Relaxed structures from a DFT study of these cases:
- As in place of one Ni atom in the top plane of the ferromagnetic Ni(100) surface
- As in place of one Ni atom 1.7 Å below the ferromagnetic Ni(100) surface
- As in place of one Ni atom 3.4 Å below the ferromagnetic Ni(100) surface
- As in place of one Ni atom 5.2 Å below the ferromagnetic Ni(100) surface

They can include metastable forms, forms that only their symmetry keeps from distorting, and reference structures, such as a clean host or a free molecule. Many lattices were held, and may come from another functional. Learned potentials proposed many of the starting structures, and made any amorphous part.

A slab (1 As and 62 Ni atoms, net moment 36.7 μB), relaxed in rev-vdW-DF2 with the first 18 atoms held:
63
Lattice="7.4071 0 0 0 7.4071 0 0 0 24" pbc="T T F"
Ni 0 0 5.5
Ni 2.469 0 5.5
Ni 4.938 0 5.5
Ni 0 2.469 5.5
Ni 2.469 2.469 5.5
Ni 4.938 2.469 5.5
Ni 0 4.938 5.5
Ni 2.469 4.938 5.5
Ni 4.938 4.938 5.5
Ni 1.234 1.234 7.246
Ni 3.704 1.234 7.246
Ni 6.173 1.234 7.246
Ni 1.234 3.704 7.246
Ni 3.704 3.704 7.246
Ni 6.173 3.704 7.246
Ni 1.234 6.173 7.246
Ni 3.704 6.173 7.246
Ni 6.173 6.173 7.246
Ni 0 0 9
Ni 2.469 0 9
Ni 4.938 0 8.999
Ni 0 2.469 8.999
Ni 2.469 2.469 9
Ni 4.938 2.469 9
Ni 0 4.938 8.999
Ni 2.469 4.938 9
Ni 4.938 4.938 9
Ni 1.235 1.234 10.748
Ni 3.703 1.235 10.748
Ni 6.173 1.235 10.748
Ni 3.705 3.704 10.748
Ni 6.172 3.703 10.748
Ni 1.235 6.173 10.748
Ni 3.703 6.172 10.748
Ni 6.173 6.172 10.748
Ni 1.235 3.703 10.751
Ni 0.002 0 12.497
Ni 2.467 0 12.497
Ni 4.938 0 12.491
Ni 0.001 2.47 12.495
Ni 2.469 2.47 12.494
Ni 4.938 2.471 12.497
Ni 0.001 4.937 12.495
Ni 2.469 4.937 12.494
Ni 4.938 4.936 12.497
Ni 3.703 1.235 14.246
Ni 6.173 1.235 14.247
Ni 1.235 3.703 14.242
Ni 3.703 6.172 14.246
Ni 6.173 6.172 14.247
Ni 1.235 1.228 14.254
Ni 3.711 3.704 14.254
Ni 6.166 3.704 14.254
Ni 1.235 6.179 14.254
Ni 0.013 2.481 15.942
Ni 2.457 2.481 15.942
Ni 0.012 4.926 15.942
Ni 2.457 4.926 15.942
Ni 2.472 0 15.971
Ni 7.405 0 15.971
Ni 4.939 2.466 15.971
Ni 4.939 4.941 15.971
As 4.938 0 16.098

A slab (1 As and 62 Ni atoms, net moment 36.1 μB), relaxed in rev-vdW-DF2 with the first 18 atoms held:
63
Lattice="7.4071 0 0 0 7.4071 0 0 0 24" pbc="T T F"
Ni 0 0 5.5
Ni 2.469 0 5.5
Ni 4.938 0 5.5
Ni 0 2.469 5.5
Ni 2.469 2.469 5.5
Ni 4.938 2.469 5.5
Ni 0 4.938 5.5
Ni 2.469 4.938 5.5
Ni 4.938 4.938 5.5
Ni 1.234 1.234 7.246
Ni 3.704 1.234 7.246
Ni 6.173 1.234 7.246
Ni 1.234 3.704 7.246
Ni 3.704 3.704 7.246
Ni 6.173 3.704 7.246
Ni 1.234 6.173 7.246
Ni 3.704 6.173 7.246
Ni 6.173 6.173 7.246
Ni 0.001 0.001 9
Ni 4.937 0.001 9
Ni 2.469 2.469 8.999
Ni 4.939 2.469 8.998
Ni 7.406 2.469 8.998
Ni 0.001 4.937 9
Ni 2.469 4.939 8.998
Ni 4.937 4.937 9
Ni 2.469 7.406 8.998
Ni 1.236 1.236 10.746
Ni 3.702 1.236 10.746
Ni 6.172 1.235 10.748
Ni 1.236 3.702 10.746
Ni 3.702 3.702 10.746
Ni 6.172 3.702 10.748
Ni 1.235 6.172 10.748
Ni 3.702 6.172 10.748
Ni 6.172 6.172 10.742
Ni 0.009 0.009 12.495
Ni 2.469 -0.001 12.496
Ni 4.929 0.009 12.495
Ni -0.001 2.469 12.496
Ni 2.469 2.469 12.498
Ni 4.938 2.469 12.496
Ni 0.009 4.929 12.495
Ni 2.469 4.938 12.496
Ni 4.929 4.929 12.494
Ni 1.24 1.24 14.265
Ni 3.698 1.24 14.266
Ni 6.172 1.252 14.266
Ni 1.24 3.698 14.266
Ni 3.698 3.698 14.266
Ni 6.172 3.685 14.267
Ni 1.252 6.172 14.266
Ni 3.685 6.172 14.267
As 6.172 6.172 14.298
Ni 0.018 0.019 15.985
Ni 2.468 0.002 15.968
Ni 4.919 0.018 15.985
Ni 0.002 2.468 15.968
Ni 2.468 2.469 15.964
Ni 4.936 2.468 15.969
Ni 0.018 4.919 15.985
Ni 2.468 4.936 15.969
Ni 4.919 4.919 15.985

A slab (1 As and 62 Ni atoms, net moment 36.3 μB), relaxed in rev-vdW-DF2 with the first 18 atoms held:
63
Lattice="7.4071 0 0 0 7.4071 0 0 0 24" pbc="T T F"
Ni 0 0 5.5
Ni 2.469 0 5.5
Ni 4.938 0 5.5
Ni 0 2.469 5.5
Ni 2.469 2.469 5.5
Ni 4.938 2.469 5.5
Ni 0 4.938 5.5
Ni 2.469 4.938 5.5
Ni 4.938 4.938 5.5
Ni 1.234 1.234 7.246
Ni 3.704 1.234 7.246
Ni 6.173 1.234 7.246
Ni 1.234 3.704 7.246
Ni 3.704 3.704 7.246
Ni 6.173 3.704 7.246
Ni 1.234 6.173 7.246
Ni 3.704 6.173 7.246
Ni 6.173 6.173 7.246
Ni 0 0 8.992
Ni 2.473 0 8.999
Ni 4.934 0 8.999
Ni 0 2.473 8.999
Ni 2.472 2.472 8.997
Ni 4.935 2.472 8.997
Ni 0 4.934 8.999
Ni 2.472 4.935 8.997
Ni 4.935 4.935 8.997
Ni 1.246 1.246 10.737
Ni 6.161 1.246 10.737
Ni 1.246 6.161 10.737
Ni 6.161 6.161 10.737
Ni 3.704 1.235 10.754
Ni 1.235 3.704 10.754
Ni 3.704 3.703 10.753
Ni 6.172 3.704 10.754
Ni 3.704 6.172 10.754
As 0 0 12.502
Ni 2.479 0 12.516
Ni 4.928 0 12.517
Ni 0 2.479 12.516
Ni 2.475 2.475 12.517
Ni 4.932 2.475 12.517
Ni 0 4.928 12.517
Ni 2.475 4.932 12.517
Ni 4.932 4.932 12.517
Ni 1.243 1.243 14.305
Ni 3.704 1.235 14.285
Ni 6.164 1.243 14.305
Ni 1.234 3.704 14.285
Ni 3.703 3.704 14.286
Ni 6.172 3.703 14.285
Ni 1.243 6.164 14.305
Ni 3.703 6.173 14.285
Ni 6.164 6.164 14.305
Ni 0 0 15.992
Ni 2.478 0 15.983
Ni 4.929 0 15.983
Ni 0 2.478 15.983
Ni 2.474 2.474 15.984
Ni 4.933 2.474 15.984
Ni 0 4.929 15.983
Ni 2.474 4.933 15.984
Ni 4.933 4.933 15.984

A slab (1 As and 62 Ni atoms, net moment 36.1 μB), relaxed in rev-vdW-DF2 with the first 18 atoms held:
63
Lattice="7.4071 0 0 0 7.4071 0 0 0 24" pbc="T T F"
Ni 0 0 5.5
Ni 2.469 0 5.5
Ni 4.938 0 5.5
Ni 0 2.469 5.5
Ni 2.469 2.469 5.5
Ni 4.938 2.469 5.5
Ni 0 4.938 5.5
Ni 2.469 4.938 5.5
Ni 4.938 4.938 5.5
Ni 1.234 1.234 7.246
Ni 3.704 1.234 7.246
Ni 6.173 1.234 7.246
Ni 1.234 3.704 7.246
Ni 3.704 3.704 7.246
Ni 6.173 3.704 7.246
Ni 1.234 6.173 7.246
Ni 3.704 6.173 7.246
Ni 6.173 6.173 7.246
Ni 2.48 0.011 8.993
Ni 4.938 -0.001 9.005
Ni 7.396 0.011 8.993
Ni 0.001 2.469 9.005
Ni 2.468 2.469 9.005
Ni 4.938 2.469 9.004
Ni 2.48 4.927 8.993
Ni 4.938 4.939 9.005
Ni 7.396 4.927 8.993
Ni 1.235 1.246 10.768
Ni 3.71 1.242 10.767
Ni 6.165 1.242 10.767
Ni 1.235 3.692 10.769
Ni 3.711 3.696 10.768
Ni 6.165 3.697 10.767
As 1.235 6.172 10.771
Ni 3.715 6.172 10.769
Ni 6.161 6.172 10.768
Ni 2.481 0.012 12.544
Ni 4.938 0.001 12.53
Ni 7.395 0.012 12.544
Ni -0.001 2.469 12.53
Ni 2.469 2.469 12.53
Ni 4.938 2.469 12.531
Ni 2.481 4.926 12.545
Ni 4.938 4.938 12.53
Ni 7.395 4.926 12.544
Ni 1.234 1.238 14.292
Ni 3.706 1.237 14.296
Ni 6.17 1.237 14.296
Ni 1.234 3.7 14.293
Ni 3.706 3.701 14.297
Ni 6.17 3.701 14.296
Ni 1.234 6.173 14.299
Ni 3.707 6.173 14.293
Ni 6.169 6.173 14.292
Ni 2.47 0.002 15.981
Ni 7.405 0.002 15.981
Ni 0.001 2.469 15.986
Ni 2.467 2.469 15.986
Ni 4.938 2.469 15.984
Ni 2.47 4.937 15.981
Ni 4.938 4.94 15.986
Ni 7.405 4.937 15.981
Ni 4.938 7.406 15.986
